## TaW3 (P4/nmm)
r2SCAN+rVV10+SOC results
density of states within about 0.2 eV of the Fermi level: 0.340 states/eV per atom

## Al2AuNb (P4/mmm), (100) in-plane biaxial strain of +1%
r2SCAN+SOC results
density of states within about 0.2 eV of the Fermi level: 0.323 states/eV per atom
mean Fermi velocity: 4.816 10⁵ m/s
energy relative to the unstrained cell: 2.225 meV/atom
mean in-plane stress, positive in tension: 2.212 GPa